First-principles data

rhombohedral Al4RhIr2Ti [#166], (11-20) face, 10.7 Å thin film / r2SCAN (remark: not the ground state) / density of states within about 0.2 eV of the Fermi level: 0.423 states/eV per atom / spin polarisation near the Fermi level: 10.14 % / largest spin moment on one atom: 1.087 μB
Ca2Mg6Y [P6/mmm], (11-20) surface, 13.6 Å film / r2SCAN (remark: doubtful) / density of states within about 0.2 eV of the Fermi level: 0.999 states/eV per atom
tetragonal Ag2SrGeSi [#107], (100) face, 4.4 Å thin film / vdW-DF2 / density of states within about 0.2 eV of the Fermi level: 0.618 states/eV per atom
orthorhombic ordered W0.75Mo0.25N [#31], (010) face, 11.4 Å thin film / r2SCAN / density of states within about 0.2 eV of the Fermi level: 0.423 states/eV per atom
ZrNbTe4 [C2/m], sheet, 1 layer / rVV10 / density of states within about 0.2 eV of the Fermi level: 0.626 states/eV per atom
Ni2Co, (001) slab, ~12 Å slab cut parallel to the {111} planes of the cubic parent structure / TASK / density of states within about 0.2 eV of the Fermi level: 0.964 states/eV per atom / spin polarisation near the Fermi level: -76.07 % / largest spin moment on one atom: 2.090 μB
orthorhombic Cu3AgRu2 [#38], (010) face, 7.5 Å thin film / HISS / density of states within about 0.2 eV of the Fermi level: 0.268 states/eV per atom
trigonal Au2Pd2Mo [#164], (10-10) face, 9.7 Å thin film / r2SCAN / density of states within about 0.2 eV of the Fermi level: 0.621 states/eV per atom
tetragonal Cr4W [#87], (110) face, 4.6 Å thin film / vdW-DF-C09 / density of states within about 0.2 eV of the Fermi level: 1.207 states/eV per atom
trigonal ZrY2N3 [#164], (10-10) face, 11.6 Å thin film / r2SCAN+SOC / density of states within about 0.2 eV of the Fermi level: 0.246 states/eV per atom
Pd8Cu2In [C2/m], (100) surface, 13.2 Å film / rev-vdW-DF2 (remark: doubtful) / density of states within about 0.2 eV of the Fermi level: 0.968 states/eV per atom
tetragonal Sr4Ba5 [#139], (100) face, 21.5 Å thin film / PBEsol / density of states within about 0.2 eV of the Fermi level: 1.363 states/eV per atom
MgZr2Pt [P4mm] / r2SCAN-L / density of states within about 0.2 eV of the Fermi level: 0.523 states/eV per atom / mean Fermi velocity: 4.776 10⁵ m/s
cubic TcV [#221], (110) face, 6.3 Å thin film / PBEsol / density of states within about 0.2 eV of the Fermi level: 0.942 states/eV per atom
tetragonal Zr3HfCN3 [#99], (110) face, 6.9 Å thin film / HSE06 / density of states within about 0.2 eV of the Fermi level: 0.182 states/eV per atom
Co2Mn3, (001) slab, approximately 9 Å in thickness, {11-21}-oriented with respect to the parent hexagonal axes / PBEsol (remark: doubtful) / density of states within about 0.2 eV of the Fermi level: 1.346 states/eV per atom / spin polarisation near the Fermi level: -5.37 % / largest spin moment on one atom: 3.190 μB
Mg3IrAu2 [P4/mmm], (110) surface, 11.0 Å film / HSE03 / density of states within about 0.2 eV of the Fermi level: 0.351 states/eV per atom
CaAu2AgAl2 [P-3m1], (10-10) surface, 7.7 Å film / PBEsol / density of states within about 0.2 eV of the Fermi level: 0.387 states/eV per atom
tetragonal RuCoSrGe2 [#119] / r2SCAN / density of states within about 0.2 eV of the Fermi level: 0.498 states/eV per atom
CrPd8 [I4/mmm], (100) surface, 8.2 Å film / PBEsol (remark: not the ground state) / density of states within about 0.2 eV of the Fermi level: 1.769 states/eV per atom / spin polarisation near the Fermi level: 35.74 % / largest spin moment on one atom: 2.723 μB
orthorhombic ordered Hf0.7Zr0.3 [#71], (100) face, 9.6 Å thin film / r2SCAN / density of states within about 0.2 eV of the Fermi level: 1.172 states/eV per atom
monoclinic Bi2PdRhBa [#11] / PBEsol / density of states within about 0.2 eV of the Fermi level: 0.617 states/eV per atom / shear modulus (Hill average): 25.11 GPa / Young's modulus (Hill average): 68.21 GPa / Poisson's ratio (Hill average): 0.358 / longitudinal speed of sound in a polycrystal: 3.341 km/s / transverse speed of sound in a polycrystal: 1.570 km/s
hexagonal IrMn5 [#189] / r2SCAN / density of states within about 0.2 eV of the Fermi level: 1.103 states/eV per atom
TiCo2NiSi2 [P21/m], (010) surface, 7.3 Å film / LDA (VWN) / density of states within about 0.2 eV of the Fermi level: 0.732 states/eV per atom
orthorhombic Pt2FeZr5 [#55], (100) face, 10.7 Å thin film / r2SCAN / density of states within about 0.2 eV of the Fermi level: 0.750 states/eV per atom
monoclinic InTa4 [#12], (100) face, 20.3 Å thin film / PBEsol / density of states within about 0.2 eV of the Fermi level: 1.031 states/eV per atom
tetragonal OsLaGe3 [#107] / PBEsol / density of states within about 0.2 eV of the Fermi level: 0.382 states/eV per atom
Cu4Co, (0001) slab, ~10 Å thick ({111} of the parent cubic lattice), outermost Cu replaced by Fe / MS-B86bl / density of states within about 0.2 eV of the Fermi level: 0.738 states/eV per atom / spin polarisation near the Fermi level: -57.35 % / largest spin moment on one atom: 2.841 μB
monoclinic IrTi2Ge2 [#12], (001) face, 8.4 Å thin film / r2SCAN / density of states within about 0.2 eV of the Fermi level: 0.545 states/eV per atom
tetragonal Al2MnCr [#99], (110) face, 10.2 Å thin film / optB86b-vdW / density of states within about 0.2 eV of the Fermi level: 0.685 states/eV per atom
tetragonal Zn5Ag4Pd [#123], (101) face, 12.1 Å thin film / r2SCAN / density of states within about 0.2 eV of the Fermi level: 0.284 states/eV per atom
tetragonal CuNi2Co [#123], (110) face, 5.2 Å thin film / HSE12s (remark: doubtful: the cells may be in different spin or electronic states, so their differences needn't come from the stated change) / density of states within about 0.2 eV of the Fermi level: 0.233 states/eV per atom / spin polarisation near the Fermi level: 7.98 % / largest spin moment on one atom: 2.299 μB